bcc iron, point defect Li_Fe, substitution level 1/32 by GGA-PBEsol => DOS near EF (about ±0.4 eV) 0.965 states/eV per atom, spin polarisation near the Fermi level 31.23 %, total spin magnetic moment of the cell 63.61 μ_B, maximum local spin moment 2.155 μ_B
VSnS2Se2 (space group P-3m1, no. 164) by r2SCAN+D3(BJ) => DOS near EF (about ±0.4 eV) 0.316 states/eV per atom, spin polarisation near the Fermi level 82.71 %, maximum local spin moment 1.380 μ_B
Ru2IrCo3 (space group Amm2, no. 38), point defect In_Ru (site 1 of 2), substitution level 1/12 by r²SCAN => DOS near EF (about ±0.4 eV) 1.120 states/eV per atom, spin polarisation near the Fermi level 0.02 %, total spin magnetic moment of the cell 34.53 μ_B, maximum local spin moment 1.888 μ_B
NbCo5 (space group F-43m, no. 216) by HSE (remark: doubtful: the run may have ended in a false, metastable or unconverged electronic or spin state) => DOS near EF (about ±0.4 eV) 0.582 states/eV per atom, spin polarisation near the Fermi level -42.72 %, maximum local spin moment 2.000 μ_B
Fe4Co3NiB4 (space group Amm2, no. 38) by GGA-PBEsol => DOS near EF (about ±0.4 eV) 0.934 states/eV per atom, spin polarisation near the Fermi level -26.17 %, maximum local spin moment 1.698 μ_B
Ta4AlC3 (space group P63/mmc, no. 194), point defect Cl_C (site 1 of 2), dopant: Cl, 4.17% by r²SCAN => DOS near EF (about ±0.4 eV) 0.317 states/eV per atom
Ba2Pd6AuB (space group R-3m, no. 166), point defect Pd_Au^{×}, supercell of 40 atoms by HISS => DOS near EF (about ±0.4 eV) 0.184 states/eV per atom
NbWMo2Te8 (space group P-6m2, no. 187), point defect I_Te (site 4 of 4), substitution level 1/32 by rVV10 (remark: doubtful: the cells may differ in a second way, such as a distortion that only some of them made, so their differences needn't come from the stated change) => DOS near EF (about ±0.4 eV) 0.371 states/eV per atom
HfPtNiZn (space group I-4m2, no. 119) by r²SCAN => DOS near EF (about ±0.4 eV) 0.440 states/eV per atom
SnGe8C (space group Cm, no. 8), point defect In_Ge (site 4 of 8), substitution level 1/24 by WC => DOS near EF (about ±0.4 eV) 0.154 states/eV per atom
Ta3Sn (space group Pm-3n, no. 223), point defect Cd_Sn, dopant: Cd, 25% by LAK => DOS near EF (about ±0.4 eV) 1.019 states/eV per atom
1T-hafnium ditelluride, point defect Br_Te, substitution level 1/18 by HSE06+D3(BJ) => DOS near EF (about ±0.4 eV) 0.215 states/eV per atom
InBi3Te4 (space group I4/mmm, no. 139) by LAK (remark: doubtful) => DOS near EF (about ±0.4 eV) 0.458 states/eV per atom
HfNbRh6 (space group P4/mmm) by HSE => DOS near EF (about ±0.4 eV) 0.456 states/eV per atom
Mg7CuO8 (space group P4/mmm, no. 123) by WC => DOS near EF (about ±0.4 eV) 0.137 states/eV per atom
K2BaTa3O9 (space group P-3m1, no. 164), point defect V_K^{×}, supercell of 30 atoms by HSE => DOS near EF (about ±0.4 eV) 0.118 states/eV per atom